Computed values

Compound; Symmetry; System; Method; Remark; Result
MgAu5P; P4/mmm, no. 123; -; SevenNet-l3i5 (machine-learned potential); -; volume 18.3 Å³ per atom
CaRh3Ge2; P6/mmm, no. 191; -; AM05; doubtful: the k-mesh, or the interpolation on it, may be too coarse; density of states within about 0.2 eV of the Fermi level 0.325 states/eV per atom
stannite Cu2CdSiTe4; I-42m; -3% biaxial strain in the (100) plane; DFT-LDA; -; "energy relative to the unstrained cell 10.29 meV/atom; mean in-plane stress, positive in tension -2.065 GPa"
Ni6CuAgGa4; I4/mmm, no. 139; +3% biaxial strain parallel to (100); r2SCAN meta-GGA; -; "lattice constant c 18.48 Å; density 8.915 g/cm³; mean distance to the nearest neighbour 2.444 Å; shortest distance from Ag to its first shell of neighbours 2.605 Å; longest distance from Ag to its first shell of neighbours 3.105 Å; strain normal to the (100) plane -2.676 %"